Calculated properties

We ran r2SCAN + Landauer transport on the Σ3 asymmetric tilt grain boundary in face-centred cubic copper that joins an (7 7 1̄1) plane to an (5̄ 5̄ 13) plane about the [11̄0] tilt axis (remark: this method missed its lab check; a lower structure may exist) and found that its AR is 0.113 fΩ m², its mean electron reflection probability for incidence from the (7 7 1̄1) grain is 10.8 %, its mean electron reflection probability for incidence from the (5̄ 5̄ 13) grain is 11.9 % and its Landauer G/A is 0.9993 ×10¹⁵ S/m².
When the Σ9 (221)[1-10] symmetric tilt grain boundary in bcc W is calculated with r2SCAN + Landauer transport (remark: this method missed its lab check; may not be converged), the AR is 1.84 fΩ m², the R̄ is 60.5 % and the Landauer G/A is 0.3285 ×10¹⁵ S/m².
We ran PBEsol + Landauer transport on the Σ5 (740)/(810)[001] asymmetric tilt grain boundary in fcc Al (remark: the same calculation in r2SCAN missed its lab check) and found that its AR is 0.357 fΩ m², its mean electron reflection probability for incidence from the (740) grain is 33.9 %, its mean electron reflection probability for incidence from the (810) grain is 36.2 % and its Landauer G/A is 0.9816 ×10¹⁵ S/m².
We ran PBEsol + Landauer transport on the Ir/F/Ir sandwich with fcc (111) leads and an F coverage of 6.9 atoms/nm² (stacking from bottom to top, close-packed rows parallel, leads aligned) (remark: the same calculation in r2SCAN missed its lab check on sharp joins of pure metals; an idealized interface; a lower structure may exist) and found that its AR is 0.789 fΩ m², its R̄ is 59.9 % and its Landauer G/A is 0.7596 ×10¹⁵ S/m².
We ran PBEsol + spin-orbit coupling + Landauer transport on the (3 3 10)[11̄0] symmetric tilt grain boundary in C11b WSi₂ (remark: the same calculation in r2SCAN missed its lab check on pure metals' clean boundaries; sensitive to the cell, as the crystal has few channels) and found that its AR is 8.85 fΩ m², its R̄ is 58.8 % and its Landauer G/A is 0.06645 ×10¹⁵ S/m².
We ran LAK + Landauer transport on the (105)[010] symmetric tilt grain boundary in C11b MoSi2 (remark: the same calculation in r2SCAN missed its lab check on pure metals' clean boundaries; sensitive to the cell, as the crystal has few channels) and found that its AR is 15.4 fΩ m², its R̄ is 64.5 % and its Landauer G/A is 0.04189 ×10¹⁵ S/m².
We ran PBEsol + Landauer transport on the Σ13 (320)[001] symmetric tilt grain boundary in CsCl-type RuAl (remark: the same calculation in r2SCAN missed its lab check on pure metals' clean boundaries; may depend on the cell's size; its magnetic state is unsure) and found that its AR is 1.03 fΩ m², its R̄ is 58.2 % and its Landauer G/A is 0.5670 ×10¹⁵ S/m².
When the Cu(111)–Rh(111) junction of two fcc metals (minimum-energy structure of 3 small models, bottom layer first, surface-cell ratio 13:12, strain ≤ 1.1%, close-packed rows misoriented by 16°, random exchange of about 50 at.% between the two interface planes) is calculated with LAK + Landauer transport (remark: the same calculation in r2SCAN missed its lab check on sharp joins of pure metals; the mixing is imposed, and needn't be stable), the AR is 0.704 fΩ m², the electron reflection coefficient R (mean), bottom Cu side incidence is 34.6 %, the ⟨R⟩ for electrons impinging from the top Rh lead is 67.9 % and the Landauer G/A is 0.7284 ×10¹⁵ S/m².
We ran r2SCAN + Landauer transport on the Σ99 (7 7 10)[1-10] symmetric tilt grain boundary in bcc Mo (remark: this method missed its lab check; may not be converged) and found that its AR is 0.750 fΩ m², its R̄ is 47.5 % and its Landauer G/A is 0.6331 ×10¹⁵ S/m².
We ran LAK + Landauer transport on the Si-terminated fluorite NiSi2(111) / 4 atomic planes of bcc Ta(110) / Si-terminated fluorite NiSi2(111) junction (bottom/middle/top, surface cell ratio 5:8:5, ε_max = 1.2%, in-plane rotation of close-packed rows between adjacent crystals 25° (lower interface), 25° (upper interface), leads co-oriented) (remark: the same calculation in r2SCAN missed its lab check on sharp joins of pure metals; an idealized interface) and found that its AR is 4.22 fΩ m², its R̄ is 70.2 % and its Landauer G/A is 0.1665 ×10¹⁵ S/m².
We ran PBEsol + Landauer transport on the (213̄3) twin grain boundary in WC-structured TaN (remark: the same calculation in r2SCAN missed its lab check on pure metals' clean boundaries; a lower structure may exist; sensitive to the cell, as the crystal has few channels) and found that its AR is 51.2 fΩ m², its R̄ is 67.0 % and its Landauer G/A is 0.01308 ×10¹⁵ S/m².
When the 88-degree asymmetric boundary joining the (3̄ 4̄ 1) and (1 2 1̄) faces of two FeB-type TiSi grains is calculated with PBEsol + Landauer transport (remark: the same calculation in r2SCAN missed its lab check on pure metals' clean boundaries; a form of nearly equal energy has another resistance; may not be converged), the AR is 5.77 fΩ m², the R̄ is 59.4 % and the Landauer G/A is 0.1030 ×10¹⁵ S/m².